Simulation summary

DFT-PBEsol run on fcc Pd finished: stiffness matrix element C44 = 77.84 GPa, Poisson's ratio (Hill) = 0.381, polycrystalline longitudinal elastic wave velocity v_l = 4.784 km/s, v_t (polycrystal) = 2.097 km/s, elastic-constant Debye temperature T_D = 288.5 K; vs experiment: C44 = 71.7 GPa (single crystal), Poisson's ratio = 0.39 (fcc), longitudinal speed of sound = 4.64 km/s (cubic, 0 K), transverse speed of sound = 1932 m/s (polycrystal, 293 K), Debye temperature = 270 K (fcc)